Calculated properties

orthorhombic MoNb₂TaW₄ in Pmmm, no. 47; HSE06; density of states within about 0.4 eV of the Fermi energy: 0.442 states/eV per atom